DFT results

At the HSE06 level, the N_{O}–Al_{Y} pair in C-type Y2O3 shows a (3+/4+) thermodynamic transition level above the valence band edge of 1.21 eV, a (3+/4+) thermodynamic transition level below the conduction band edge of 4.45 eV, a (2+/3+) thermodynamic transition level above the valence band edge of 1.86 eV, a (2+/3+) thermodynamic transition level below the conduction band edge of 3.80 eV, a (0/2+) thermodynamic transition level above the valence band edge of 2.30 eV and a (0/2+) thermodynamic transition level below the conduction band edge of 3.36 eV. According to DD-RSH-CAM, Sn_{Bi} in Bi12SnO20 (space group I23, #197) has a (-/+) thermodynamic transition level above the valence band edge of 2.71 eV and a (-/+) thermodynamic transition level below the conduction band edge of 1.43 eV. At the HSE06 level, the N_{i}–C_{Si} pair in 4H-SiC (space group P63mc, #186) (remark: C_Si–N_i(+1) can rearrange into a lower defect; the host may rearrange around C_Si–N_i(+1); C_Si–N_i(0) can rearrange into a lower defect; C_Si–N_i can rearrange into a lower defect) shows a (0/+) thermodynamic transition level above the valence band edge of 1.50 eV and a (0/+) thermodynamic transition level below the conduction band edge of 1.64 eV. At the r2SCAN with HSE06 band edges level, Si vacancy in alpha-Si3N4 (space group P31c) (site 6c at 0.08 0.51 0) (remark: further charges may be stable) shows a (2-/-) thermodynamic transition level above the valence band edge of 2.25 eV, a (2-/-) thermodynamic transition level below the conduction band edge of 3.88 eV, a (3-/2-) thermodynamic transition level above the valence band edge of 3.56 eV, a (3-/2-) thermodynamic transition level below the conduction band edge of 2.57 eV, a (4-/3-) thermodynamic transition level above the valence band edge of 4.07 eV and a (4-/3-) thermodynamic transition level below the conduction band edge of 2.07 eV.